compound & symmetry & theory & remark & energy of mixing from TiO2 and SiO2 in the P42/mnm structure [meV/atom] \\
\hline
Ti3SiO8 & Immm & MACE-MPA-0 (machine-learned potential) & doubtful: the cell and its end members may not have kept one structure & 33.87 \\